{"formula": "amorphous HfO2", "case": "one He atom, at one cell's lowest site, centred 2.13 Å from the nearest atom of the undisturbed glass, closest contact He to O 2.24 Å", "xc": "r2SCAN+rVV10", "remark": "not checked against measurements; a learned potential made the glass", "insertion energy (from the gas phase, negative when bound) [eV]": 0.59, "ZPE correction to E_sol [eV]": 0.08}
{"formula": "gas-phase reaction [InHCl2]2 → 2 InHCl2", "xc": "r2SCAN-D4//PBE0-D3(BJ)", "remark": "not checked against measurements", "dissociation enthalpy at 298 K [kJ/mol]": 129.8}
{"formula": "a-Si3N4 with 4.3 NH2/nm² and 4.3 NH/nm²", "case": "surface N atom (bonded to 2 H and Si, and to Cl of the adsorbate; 0.9 Å below the adsorbate-free surface's top heavy atom) beside intact adsorbed Cl2, coverage 0.86 × 10¹⁴ cm⁻²", "xc": "r2SCAN on r2SCAN+rVV10 geometries", "remark": "one small patch, and a learned potential made the glass; the surface is metastable, as it has a lower form", "N Bader charge (ground state) [e]": -1.36, "Bader charge on core-ionised N, counting the hole's positive charge [e]": -1.35}
{"formula": "slab model of the orthorhombic Pca21 Hf0.5Zr0.5O2 (011) surface (free-standing, 8 cation layers)", "case": "polar axis c, Hf and Zr in alternate planes, at +1.5% biaxial strain, bare, faces named by its polarization as cut", "xc": "r2SCAN+rVV10", "remark": "this method missed its lab check; the film left that phase as it relaxed, and what it became depends on the search", "(d_1,2 − d_bulk)/d_bulk for cation planes numbered from the +P face [%]": -38.5, "(d_2,3 − d_bulk)/d_bulk for cation planes numbered from the +P face [%]": 41.8, "(d_3,4 − d_bulk)/d_bulk for cation planes numbered from the +P face [%]": -30.5, "(d_4,5 − d_bulk)/d_bulk for cation planes numbered from the +P face [%]": 36.9, "(d_5,6 − d_bulk)/d_bulk for cation planes numbered from the +P face [%]": -30.6, "(d_6,7 − d_bulk)/d_bulk for cation planes numbered from the +P face [%]": 41.9}
{"formula": "the reaction CHCHCHCHCH* → CHCHCHCHC* + H* on Ru(0001)", "xc": "harmonic transition-state theory on RPBE//rev-vdW-DF2", "lg(k_fwd/s⁻¹) at 200 °C": 12.3, "lg(k_fwd/s⁻¹) at 300 °C": 12.5, "lg(k_fwd/s⁻¹) at 400 °C": 12.6, "log₁₀(k_−1/s⁻¹), reverse step, per site with θ = 1 for each reacting adsorbate, T = 300 °C": 7.8}
{"formula": "two H at a single O vacancy site in amorphous In Ga oxide with In and Ga in the atomic ratio 3:1", "case": "avg. over sites", "xc": "HISS", "remark": "a learned potential made the glass; not checked against measurements; only 4 of 8 sites gave a value; a larger cell would probably lower r2SCAN's barrier at most sites", "H2 formation barrier from two metal-bound H (lowest single hop, charge state 0) [eV]": 1.49}
{"formula": "CH3N(CH3)CH2C on Al/Ni-terminated NiAl(110)", "xc": "r2SCAN+rVV10//rev-vdW-DF2", "remark": "the same calculation in rev-vdW-DF2 missed its lab check", "E_f [CH4(g)/NH3(g)/H2(g) reference] [eV]": 4.14}
{"formula": "a-InGaZnO4 obtained at a quenching rate of 3 K ps⁻¹", "case": "O atom (bonded to 1 In, 1 Ga and 1 Zn; 3.84 Å from the defect) at an O vacancy holding two H (charge +2; as one H on metal and a hydroxyl; the missing O was bonded to 1 In, 1 Ga and 1 Zn; nearest metals In at 2.0 Å, Ga at 2.0 Å, Zn at 2.5 Å, Zn at 2.9 Å and Ga at 2.9 Å)", "xc": "HSE06 on r2SCAN geometries", "remark": "such values missed their lab check; a learned potential made the glass", "¹⁷O quadrupolar coupling constant C_Q [MHz]": 4.23}
{"formula": "the gas-phase dissociation n-C3F7I⁻ → CF3CFCF2I⁻ (as loosely held pieces) + F", "case": "parent molecule: heptafluoro-1-iodopropane", "xc": "ωB97M-V//ωB97X-D3(BJ)", "remark": "not checked against measurements", "energy change on dissociation at 0 K [eV]": 2.79}
{"formula": "gaseous CF3SO3H⁺", "case": "doublet, cation of: trifluoromethanesulfonic acid", "xc": "ωB97X-D3(BJ)", "Hirshfeld charge q(F) per atom [e]": 0.05, "Hirshfeld charge on C [e]": 0.34, "Hirshfeld charge on S [e]": 0.61, "Hirshfeld group charge of OH [e]": 0.18, "min. Hirshfeld charge, single O atom (no O–H bond) [e]": -0.15, "most positive Hirshfeld partial charge on any oxygen atom not bound to hydrogen [e]": -0.13}
{"formula": "diamond-cubic Ge", "sg": "Fd-3m", "case": "Os on Ge's site, at the measured lattice, charge 0", "xc": "r2SCAN", "mean Bader charge on 4 Ge atoms at 2.4 Å from the defect centre [e]": 0.12, "mean Bader charge on 12 Ge atoms at 4.0 Å from the defect centre [e]": -0.01}
{"formula": "SiO2(0001) (α-quartz, 9.7 geminal silanols/nm²)", "case": "O atom (bonded to O and Si of the surface) of adsorbed atomic O, coverage 0.70 × 10¹⁴ cm⁻²", "xc": "HSE06 ΔSCF on r2SCAN+rVV10 geometries", "remark": "not checked against measurements; at best metastable, as a reacted form is lower; a bond of the surface opens; less sure, as electrons probably drifted into a level that the hole pulls down", "shift in O 1s core ionisation energy relative to oxygen attached to 2 H in H2O gas [eV]": -0.80}
{"formula": "clean (111) facet of Cu", "case": "tricarbonyl(2,3-dimethylbutadiene)ruthenium adsorbed on a full inhibitor layer of acetylacetone (enol) (bound by Hacac → C5H7O2* + ½ H2; 2.7 per nm²), less one molecule per cell,, 1.48 nm² surface unit cell", "xc": "r2SCAN+rVV10", "remark": "not checked against measurements; the inhibitors move aside, over an unknown barrier", "adsorption energy for molecular (undissociated) adsorption, negative if favorable [eV]": -1.04}
{"formula": "single layer of SnS-type SnSe", "case": "ε_biaxial = +2%, optimised from a polar initial guess", "xc": "PBEsol with spin-orbit coupling", "remark": "not checked against measurements", "valence band maximum relative to the vacuum above (at 0.80 of the way from Γ to X) [eV]": -4.441, "conduction band minimum relative to the vacuum above (at 0.80 of the way from Γ to X) [eV]": -3.644}
{"formula": "gaseous ScCl3(C2H4)", "case": "name: trichloro(ethylene)scandium", "xc": "binary-encounter-Bethe (BEB) theory on Hartree-Fock orbitals with an ωB97M-V threshold", "remark": "not checked against measurements; Hartree-Fock's electronic state may differ from DFT's", "ionization rate constant Kiz for Maxwellian electrons at Te = 2 eV [m³/s]": 2.5e-16, "ionization rate constant Kiz for Maxwellian electrons at Te = 3 eV [m³/s]": 2.7e-15, "ionization rate constant Kiz for Maxwellian electrons at Te = 5 eV [m³/s]": 2e-14, "ionization rate constant Kiz for Maxwellian electrons at Te = 10 eV [m³/s]": 1.1e-13}
{"formula": "gas-phase dissociative ionization e⁻ + SnCl2(OMe) → SnCl2⁺ + OCH3 + 2 e⁻", "xc": "ωB97M-V//ωB97X-D3(BJ)", "remark": "not checked against measurements", "minimum energy thermochemically required for the reaction at 0 K [eV]": 11.20}
{"formula": "self-trapped holes (a peroxide at charge +2) in amorphous In-Ga-Zn oxide (In:Ga:Zn = 1:2:1)", "case": "on atoms within a few Å of an O site at the top of the valence band, originally bonded to Ga at 1.88 Å, Zn at 1.95 Å, Zn at 2.00 Å, Zn at 2.08 Å", "xc": "HISS", "remark": "a learned potential made the glass; not checked against measurements, and a related check on crystals missed; a single hole may be bound too weakly; one site in one model; includes a lasting rearrangement of the glass; a lower form of another sort isn't counted", "transition level ε(2+/+) measured down from the CBM [eV]": 1.03, "transition level ε(+/0) measured down from the CBM [eV]": 2.99, "transition level ε(2+/+) measured from the VBM [eV]": 2.56, "transition level ε(+/0) measured from the VBM [eV]": 0.59}
{"formula": "CHNHC(a) → CHNC(a) + H(a) on the Ir(111) facet", "xc": "harmonic transition-state theory on optB88-vdW//rev-vdW-DF2", "remark": "the same calculation in rev-vdW-DF2 missed its lab check on barriers", "lg(k_fwd/s⁻¹) at 200 °C": -0.9, "lg(k_fwd/s⁻¹) at 300 °C": 1.5, "lg(k_fwd/s⁻¹) at 400 °C": 3.2, "log₁₀(k_−1/s⁻¹), reverse step, per site with θ = 1 for each reacting adsorbate, T = 300 °C": 1.7}
{"formula": "one Nb atom on free-standing monolayer graphene with a pore from four removed atoms (one C and its three nearest neighbours) edged by 6 atoms each bearing one H", "case": "at the saddle point for penetration through the sheet", "xc": "r2SCAN+rVV10", "d⊥ from the sheet mid-plane [angstrom]": 0.28, "atoms-in-molecules (AIM) charge on Nb [e]": 1.14, "Hirshfeld magnetic moment of Nb [μ_B]": 2.55, "total spin magnetic moment [μ_B]": 3, "minimum Nb–H separation [angstrom]": 2.14, "minimum Nb–C separation [angstrom]": 2.27}
{"formula": "isolated Au atom on 2×1-reconstructed Si(100) with each dimer atom capped by one H", "case": "adsorbate–surface reactions permitted", "xc": "PBEsol", "remark": "the same calculation in r2SCAN+rVV10 missed its lab check; it reacts with the surface, and a lower structure may well be missing", "energy released on adsorbing a free atom from vacuum (positive if exothermic) [eV]": 2.30}
{"formula": "reaction RuF4* → RuF3* + F* on Al-terminated RuAl(100) precovered with 11.2 F per nm²", "case": "1.07 nm² surface supercell", "xc": "optB88-vdW//rev-vdW-DF2", "remark": "the same calculation in rev-vdW-DF2 missed its lab check on clean surfaces' barriers; the surface itself rearranges; the layer rearranges into a higher form than its reference, and a lower one may exist", "barrier height from the adsorbed reactant to the transition state [eV]": 0.80, "Ea,rev (from separately adsorbed products) [eV]": 0.36, "ΔEa,app (covered − clean), with gas-phase reference states [eV]": 3.53}
{"formula": "MoN(CO) adsorbed on Mo/N-terminated β-Mo2N(001)", "xc": "rev-vdW-DF2", "net QTAIM charge on the adsorbate [e]": -0.92, "work function shift on adsorption at 1 adsorbate per 1.08 nm² [eV]": 0.37, "harmonic ν_max of the adsorbate [1/cm]": 1564}
{"formula": "aqueous cleavage of the Al-N bond of Al(OH)2(H2O)-NHAl(OH)2(H2O) (a cluster model of AlN) by NH2OH (by its O)", "case": "3 extra explicit H2O, [etchant] = 1 M, incoming ligand coordinates to the metal first", "xc": "PBE0-D3(BJ)/SMD//B3LYP-D4", "remark": "this method missed its lab check; includes the metal's uptake of water; the metal may hold too few waters; forms with a further bridge, which can be much lower, were left out", "G(reactant complex) − G(separated reactants) at 25 °C [kJ/mol]": -25.7, "Gibbs free energy difference ΔG at 25 °C of transition state 1 (Al-O formation accompanied by H transfer) with respect to the sum of the isolated reactants [kJ/mol]": 21.0, "G_rel of the intermediate after coordination of a new non-water ligand to the metal and before bond cleavage (25 °C, reference: separated reactants) [kJ/mol]": -10.7, "ΔG‡(TS2) with respect to the separated reactants for Al–N bond scission at 25 °C [kJ/mol]": 36.1, "relative free energy of the product complex (PC) at 25 °C, with the sum of the isolated reactants set to zero [kJ/mol]": -56.1}
{"formula": "Al-for-Hf substitution at the (010)-plane 180° ferroelectric domain wall in o-phase (Pca2_1) Hf0.5Zr0.5O2", "case": "with the tetragonal pattern kept and the polar layers in register, cations ordered in planes that alternate along c, at -2% biaxial strain across the polar axis, charge -1, defect at (0, 0, 0) of the non-polar parent's cell, one defect per 53 Å² of wall", "xc": "r2SCAN on r2SCAN+rVV10 geometries", "remark": "not checked against measurements; the periodic cell distorts the wall's potential step; a lower state, in which the wall leaves or distant rows reverse, isn't counted; uncorrected for its images' field, which can attract the wall", "binding energy between defect and domain wall, Eb > 0 for attraction [eV]": 0.381}